| formula | case | theory | remark | result |
|---|---|---|---|---|
| OH-covered monoclinic HfO2(-111) (2.3 terminal OH nm⁻², 2.3 bridging OH nm⁻²) | band of the bend of OH bonded to two Hf (the 2nd highest in wavenumber of 4 such; one mode per cell) at the reacting site after the step O-H* + Hf(OMe)4 → O-Hf(OMe)3* + MeOH, lateral cell size 1.3 nm² | r2SCAN+rVV10 | not checked against measurements; the product may have lower forms | infrared band strength per cell for out-of-plane polarisation 0.6 km/mol |
| otherwise hydrogen-covered silicon (110) face | band of the bend of SiH bonded to Ge and two Si (2 modes per cell) at the reacting site before the step Cl* + H* → HCl(g) (at two bonded surface atoms (Ge-Cl and Ge-H)), lateral cell size 1.3 nm² | GGA-PBEsol | not checked against measurements | infrared band strength per cell for out-of-plane polarisation 1.3 km/mol |
| clean Ru(0001) | band of the scissor of NH2 bonded to two Ru (one mode per cell) at the reacting site after the step NH3 → NH2* + H* (NH3 dissociates at a bond to H), lateral cell size 1.0 nm² | GGA-PBEsol | not checked against measurements; the product may have lower forms | infrared band strength per cell for out-of-plane polarisation 33 km/mol |
| clean Si0.75Ge0.25(001)-2×1 | band of the Si-Si stretch of SiH2 bonded to Si (one mode per cell) at the reacting site after the step Si2H6(g) → Si2H5* + H* (at the two atoms of one dimer (bare Si and bare Si)), lateral cell size 2.4 nm² | rev-vdW-DF2 | not checked against measurements; the product may have lower forms | infrared band strength per cell for out-of-plane polarisation 1.1 km/mol |
| hydroxylated (0001) surface of wurtzite ZnO with 5.6 bridging OH groups per nm² | band of the umbrella of CH3 bonded to Si (3 modes per cell) at the reacting site after the step O-H* + SiMe3(NMe2) → O-SiMe3* + HNMe2, lateral cell size 1.1 nm² | GGA-PBEsol | not checked against measurements; the slab has an unscreened polarization field; the product may have lower forms | infrared band strength per cell for out-of-plane polarisation 21 km/mol |
| α-cristobalite SiO2(101) with 4.9 single silanols per nm² | band of the Hf-O stretch of O bonded to Hf and Si (mixed with the O-Si stretch of SiH3 bonded to O; one mode per cell) at the reacting site after the step Hf-O-H* + SiH3(NiPr2) → Hf-O-SiH3* + HNiPr2 (earlier: HfCl4 binds at O-H and loses Cl as HCl, then H2O replaces the grafted group's Cl with OH, releasing HCl (three times)), 1.6 nm² cell | rev-vdW-DF2 | not checked against measurements; the product may have lower forms; less sure, as it couples to atoms that were held | infrared band strength per cell for out-of-plane polarisation 44 km/mol |
| pristine α-Al2O3(0001) | band of the symmetric Si-C stretch of CH3 bonded to Si (mixed with the motion of the slab's own bonds; one mode per cell) at the reacting site after the step SiMe3(NMe2) → SiMe3* + NMe2*, lateral cell size 1.4 nm² | GGA-PBEsol | not checked against measurements; the product may have lower forms; rough, from few k-points | in-plane IR intensity per cell (x + y) 27 km/mol |
| otherwise hydrogen-covered germanium (110) face | band of the bend of GeH bonded to three Ge (2 modes per cell) at the reacting site before the step SiH4(g) → SiH3* + H* (at two bonded surface atoms (bare Ge and bare Ge)), lateral cell size 1.4 nm² | GGA-PBEsol | not checked against measurements | infrared band strength per cell for out-of-plane polarisation 1.2 km/mol |
| β-Si3N4(0001) covered with NH2 (6.0 nm⁻²) and NH (6.0 nm⁻²) | band of the rock of CH3 bonded to Si (the highest in wavenumber of 3 such; 3 modes per cell) at the reacting site after the step N-H* + SiMe3Cl → N-SiMe3* + HCl, lateral cell size 1.5 nm² | r2SCAN+rVV10 | not checked against measurements; the product may have lower forms | infrared band strength per cell for out-of-plane polarisation 31 km/mol |
| hydroxylated (111) facet of bixbyite-structured In2O3 with 3.4 bridged OH groups/nm² | band of the O-H stretch of OH bonded to three In (one mode per cell) at the reacting site before the step O-H* + MoO2Cl2 → O-MoO2Cl* + HCl, lateral cell size 1.8 nm² | rev-vdW-DF2 | not checked against measurements | infrared band strength per cell for out-of-plane polarisation 15 km/mol |
| GaN(0001), with OH on three in four of the top Ga atoms and H2O on the rest | band of the torsion of OH2 bonded to Ga (mixed with the torsion of OH bonded to Ga; the 3rd highest in wavenumber of 3 such; one mode per cell), 1.0 nm² cell | GGA-PBEsol | not checked against measurements; the slab has an unscreened polarization field | infrared band strength per cell for out-of-plane polarisation 0.4 km/mol |
| AlN(0001) slab with its topmost Al atoms present as 75% Al–OH and 25% Al–H2O | band of the bend of OH bonded to Al (mixed with the torsion of OH2 bonded to Al; the higher in wavenumber of 2 such; 5 modes per cell), lateral cell size 1.0 nm² | GGA-PBEsol | not checked against measurements; the slab has an unscreened polarization field; rough, from few k-points | in-plane IR intensity per cell (x + y) 690 km/mol |